DFT results

compound; symmetry; case; theory; remark; result; measured
Pd2AuTl; P4_2/mmc; -; DFT (PBEsol); -; volume 16.9 Å^3/atom; -
SrCo3O4; Cmmm; -; DFT (PBEsol); -; total magnetic moment per atom 0.63 μ_B/atom; -
C5H8Te3; C2/c; -; HSE06+D3; -; "calculated direct band gap 1.653 eV; harmonic average of the effective mass of holes over crystal directions 1.544 m_0"; -
C16H28CuN2O2; C2/c; -1.5% equibiaxial strain in (100); rVV10; -; total magnetic moment per atom 0.02 μ_B/atom; -
Cr5Ir; P4/mmm; -; MACE-MPA-0 (machine-learned potential); -; volume 12.4 Å^3/atom; -
Mo3Ir2NiSi3; P3m1; -; DFT (PBEsol); -; "second-order elastic constant C33 311.3 GPa; second-order elastic constant C44 46.59 GPa; isotropic Poisson ratio (VRH) 0.427; polycrystalline longitudinal elastic wave velocity vl 5.065 km/s; vt (polycrystal) 1.809 km/s; Debye temperature derived from elastic moduli 244.3 K"; -
Pt5SnSb; P4/mmm; at 12 GPa; OFR2; -; DOS within ~0.2 eV of EF 0.396 states/eV per atom; -
C2H6Hg; P2_1/c; -; r²SCAN+D3(BJ); doubtful; harmonic average of the effective mass of holes over crystal directions 1.939 m_0; -
monoclinic InSe; C2/m; -; RPA@r²SCAN; -; formation enthalpy -0.61 eV per atom; InSe (phase not stated): formation enthalpy -28 kcal/mol (298 K)
Ag3BiSe4; I-42m; -2.4% equibiaxial strain in (001); HSE06 hybrid DFT; -; DOS within ~0.2 eV of EF 0.212 states/eV per atom; -
MoCr4Ga; F-43m; -; r²SCAN+rVV10; -; calculated E_gap 0.00 eV; -
YbPt5; Cm; +2% equibiaxial strain in (001); MS-PBEl; -; DOS within ~0.2 eV of EF 0.866 states/eV per atom; -